Calculated properties

DFT-LDA gives GaAlBi2 (space group I-42d) a shear modulus of 23 GPa and a Young's modulus of 60 GPa. r2SCAN+rVV10 predicts that Zn4TeS3 (space group I-42m) has a shear modulus of 32 GPa and a Young's modulus of 84 GPa.